Crystal & Space group & System & Theory & Remark & Surface energy [J/m²] \\
\hline
antiperovskite Fe$_{3}$RhN & Pm-3m, #221 & (210) surface & r2SCAN meta-GGA & - & 2.0 \\
V$_{3}$SiC & Cmcm, #63 & (150) surface & r2SCAN meta-GGA & - & 2.4 \\
Ti$_{8}$Hg$_{4}$CN$_{3}$ & P-3m1, #164 & (0001) surface & r2SCAN meta-GGA & - & 1.8 \\
BaHf(BO3)2 & R-3c & (10-14) surface & r2SCAN+rVV10 & - & 0.9 \\
Y$_{4}$InTe$_{3}$ & Cmmm, #65 & (010) surface & r2SCAN meta-GGA & - & 0.6 \\
Nb$_{11}$W$_{5}$ & Pm-3m, #221 & (111) surface & r2SCAN meta-GGA & - & 2.9 \\
Y$_{2}$Cu$_{2}$Ag & Cmmm, #65 & (010) surface & r2SCAN+rVV10 & - & 1.3 \\
MoTe$_{16}$Se$_{7}$O$_{56}$ & Cm, #8 & (20-1) surface & r2SCAN+rVV10 & - & 0.3 \\
TlSc$_{11}$Al$_{12}$N$_{24}$ & Pm, #6 & (11-1) surface & r2SCAN meta-GGA & - & 1.8 \\
Tm$_{2}$Ni$_{12}$As$_{7}$ & P-6, #174 & (11-20) surface, no spin & r2SCAN meta-GGA & - & 1.3 \\
TaMo$_{2}$O$_{6}$ & P4$_{2}$nm, #102 & (210) surface & r2SCAN+U+rVV10 & may be polar & 1.6 \\
YIrSi & Pnma, #62 & (101) surface & r2SCAN meta-GGA & - & 1.3 \\
TiAl3-type Pd3In & I4/mmm & (111) surface & r2SCAN meta-GGA & - & 1.5 \\
MgHgZn2Se4 & I-42m & (001) surface & r2SCAN meta-GGA & - & 0.5 \\
Rb$_{2}$MoO$_{4}$ (rubidium molybdate) & Pnma, #62 & (010) surface & r2SCAN meta-GGA & - & 0.3 \\
Hf$_{3}$MnFe$_{8}$ & P3m1, #156 & (11-21) surface & r2SCAN meta-GGA & - & 2.6 \\
SrGeO3 & Pm-3m & (210) surface & r2SCAN meta-GGA & - & 1.1 \\
HgPo (mercury polonide) & Fm-3m, #225 & (331) surface & r2SCAN meta-GGA & - & 0.2 \\
Mg$_{2}$Sn$_{3}$O$_{8}$ & P6$_{3}$mc, #186 & (10-10) surface & r2SCAN meta-GGA & - & 1.5 \\
SbAsTe3 & C2/m & (40-1) surface & r2SCAN+rVV10 & - & 0.3 \\
Ho$_{2}$Tl$_{3}$ & P4/m, #83 & (100) surface & r2SCAN meta-GGA & - & 0.8 \\
Al$_{2}$SeS$_{2}$ & I4$_{1}$md, #109 & (110) surface & r2SCAN meta-GGA & - & 0.5 \\
Sc$_{5}$Rh$_{2}$Ga$_{4}$ & Pbam, #55 & (130) surface & r2SCAN meta-GGA & - & 1.6 \\
SrZn$_{4}$Te$_{5}$ & P3m1, #156 & (10-10) surface & r2SCAN+rVV10 & - & 0.3 \\
LaFeGe$_{3}$ & I4mm, #107 & (001) surface & r2SCAN meta-GGA & - & 1.1 \\
orthorhombic strontium stannate & Pnma, #62 & (120) surface & r2SCAN+rVV10 & - & 1.7 \\
W9C4 & R32 & (12-32) surface & r2SCAN meta-GGA & - & 3.2 \\
Ta$_{3}$GaC$_{2}$ & P6$_{3}$/mmc, #194 & (10-11) surface & r2SCAN meta-GGA & - & 2.4 \\
Na$_{2}$ZrO$_{3}$ (sodium zirconate) & C2/c, #15 & (101) surface & r2SCAN meta-GGA & - & 0.8 \\
CaZrPd$_{2}$ & P4/mmm, #123 & (110) surface & r2SCAN meta-GGA & - & 1.1 \\
Zr$_{3}$SiN & Cmcm, #63 & (130) surface & r2SCAN meta-GGA & - & 1.7 \\
ordered Zr$_{0.5}$Ti$_{0.5}$N & P4/mmm, #123 & (110) surface & r2SCAN meta-GGA & - & 1.4 \\